[HSE06] Na4K3RbS4 [I4mm]: theoretical band gap = 3.49 eV